Computed values

In5NAs4 (space group Imm2), Hg substituting for In (next to 2 N), 1 in 15 by BEEF-vdW -> density of states N(E) averaged over approximately EF ± 0.4 eV 0.273 states/eV per atom
BaCaZnTe3 (space group Cmcm), neutral Te vacancy (5-fold site), 36-atom cell by HSE06 -> calculated largest spacing between adjacent energy levels near the Fermi level 1.879 eV, calculated HOMO-LUMO gap 1.879 eV
HfTaSnSe6 (hafnium tantalum tin selenide) (space group P3m1, no. 156), Al atom occupying a Sn lattice site (Al_Sn), site fraction 1/4 by rev-vdW-DF2 -> substitution energy -1.10 eV
SnGe4Se2Te3 (space group R3m), (11-20) surface, 6.2 Å film by PBEsol (remark: doubtful: the cell's symmetry or starting geometry may have kept it from a lower structure) -> calculated E_gap 0.43 eV
Ca3In12Sn intermetallic (space group P4/mmm, no. 123), Pb atom occupying an In lattice site (Pb_In) (site 3 of 5), site fraction 1/24 by BEEF-vdW -> density of states N(E) averaged over approximately EF ± 0.4 eV 0.499 states/eV per atom
Ti3TaCu2 (space group P4/mmm) by vdW-DF3-opt2 -> volume per atom 15.1 Å^3/atom
cubic barium fluoride, (110) slab, d_slab = 6.5 Å by PBEsol+D3 -> surface energy per unit area 0.66 J/m²; vs observed: BaF2 (Fm-3m): surface energy 0.28 J/m² (single crystal, solid-vapour)
Zr2V3Pt intermetallic (space group P6_3/mmc, no. 194), (10-10) slab, d_slab = 4.4 Å by r2SCAN -> surface energy per unit area 2.34 J/m²
Na2Ga2O2SSe (space group Pm), Sr substituting for Na (4-fold site), 1 in 8 by r2SCAN -> unit-cell edge length a 5.709 Å, unit-cell edge length b 3.837 Å, cell length c 7.247 Å, average bond length at the dopant site (2 nearest neighbors) 2.462 Å, relative variation of the volume per atom 3.824 %
calcite-type FeBO3 (space group R-3c), Co substituting for Fe, 1 in 8 by PBEsol (remark: doubtful) -> substitution energy 0.73 eV
RbIF (space group I4/mmm, no. 139), (001) slab, d_slab = 10.3 Å by r2SCAN -> work function φ 6.96 eV
Fe6Pt3PdNi2 (space group P4/mmm), Cr substituting for Fe (site 1 of 3), 8.33% Cr by PBEsol (remark: doubtful) -> density of states N(E) averaged over approximately EF ± 0.4 eV 0.845 states/eV per atom, spin polarization near EF -46.56 %, net spin magnetic moment per cell 32.57 μ_B, highest spin moment of any atom 2.908 μ_B
Ti3FeRu5Si3 (titanium iron ruthenium silicide) (space group Imm2, no. 44) by HSE06 (remark: doubtful: it includes the strain energy of another functional's geometry) -> excess enthalpy over a mechanical mixture of Fm-3m TiFe2Si and Fm-3m TiRu2Si 15.90 meV atom⁻¹
BaCaZnIn (space group F-43m), neutral H interstitial, 32-atom cell by r2SCAN -> density of states N(E) averaged over approximately EF ± 0.4 eV 0.650 states/eV per atom
orthorhombic CsAgCl2, (001) slab, d_slab = 8.3 Å by PBEsol -> electron affinity (EA) 2.70 eV
auricupride (AuCu3), Rh atom occupying a Cu lattice site (Rh_Cu), 8.33% Rh substitution by PBEsol+DMFT -> largest lasting magnetic moment of any d shell in the paramagnetic regime 0.059 μ_B, largest instantaneous d-electron local moment 1.101 μ_B
CdZn7S8 (cadmium zinc sulfide) (space group Pm, no. 6) by DD-r2SCANH -> calculated largest spacing between adjacent energy levels near the Fermi level 3.691 eV, calculated HOMO-LUMO gap 3.691 eV
NbNi4P2 (niobium nickel phosphide) (space group P4_2/mnm, no. 136), (001) slab, d_slab = 5.3 Å by PBEsol -> surface energy per unit area 2.33 J/m²
La2AsSb (space group R-3m, no. 166), Se atom occupying an As lattice site (Se_As), site fraction 1/7 by MS-B86bl (remark: doubtful: the average over energy may be far from the value at the Fermi level itself, and can even change the other way) -> density of states N(E) averaged over approximately EF ± 0.4 eV 0.169 states/eV per atom
Rh4PtGa5 intermetallic (space group P4/mmm, no. 123) by r2SCAN+SOC -> density of states N(E) averaged over approximately EF ± 0.4 eV 0.323 states/eV per atom
Mg3SSe2 (space group Immm, no. 71), (010) slab, d_slab = 10.7 Å by HISS -> calculated E_gap 3.43 eV
SrCaZn2Si2 (strontium calcium zinc silicide) (space group P-3m1, no. 164), neutral Ca vacancy (V_Ca), 24-atom supercell, elemental reference states by r2SCAN -> formation energy 3.56 eV
AgGaP2Se5S (space group P1, no. 1) by HSE06+D3 -> mass density 4.689 g/cm^3, mean NN distance 2.253 Å, unit-cell edge length a 6.287 Å, unit-cell edge length b 6.305 Å, cell length c 7.134 Å, ⟨dNN⟩ for S 2.020 Å
Ti2TaRu4Al (space group P4/mmm), Pd substituting for Ru, 1 in 16 by r2SCAN -> unit-cell edge length a 4.350 Å, cell length c 6.145 Å, average bond length at the dopant site (8 nearest neighbors) 2.697 Å, relative variation of the volume per atom 0.315 %
SnPb3Se2Te2 (space group Imm2) by r2SCAN -> volume per atom 31.9 Å^3/atom
Sb2SnTe3Se2 (space group P1, no. 1) by rev-vdW-DF2 -> calculated E_gap 0.42 eV
BaSc4Al5 intermetallic (space group P4/mmm, no. 123), (110) slab, d_slab = 9.8 Å by HSE06 -> calculated E_gap 0.00 eV
Sc5PdGa4 intermetallic (space group P4/mmm, no. 123), neutral Sc antisite on the Pd site (Sc_Pd), 40-atom supercell, elemental reference states by PET-OMAD-S (machine-learned potential) -> formation energy 2.26 eV
delta′-dititanium nitride, Y atom occupying a Ti lattice site (Y_Ti), site fraction 1/20 by PBEsol -> substitution energy 1.56 eV
Ca3MgB16 (calcium magnesium boride) (space group Pm, no. 6) by r2SCAN -> excess enthalpy over a mechanical mixture of Pnma MgB4 and Pnma CaB4 13.03 meV atom⁻¹
Nb3MoWAl intermetallic (space group Cm, no. 8) by HSE06 -> calculated E_gap 0.00 eV
Ta4Mo, (100) film, about 11 Å thick ({210} on the underlying cubic axes), with Zr for the outermost Ta by HISS -> density of states N(E) averaged over approximately EF ± 0.2 eV 0.855 states/eV per atom